First-principles data

Formula & Space group & Method & Result \\
\hline
InZrN2 & P4/mmm, #123 & r2SCAN+rVV10 & density of states within about 0.2 eV of the Fermi level 0.275 states/eV per atom; mean Fermi velocity 8.045 10⁵ m/s \\
Zn2CoSn & P63/mmc, #194 & DFT (r2SCAN) & theoretical band gap 0.0 eV \\